Simulation summary

the gas-phase ion-pair formation e⁻ + SnMeI → SnI⁺ + CH3⁻ + e⁻ was studied in ωB97M-V//ωB97X-D3(BJ) (remark: not checked against measurements), where its thermochemical threshold energy at 0 K equals 9.28 eV.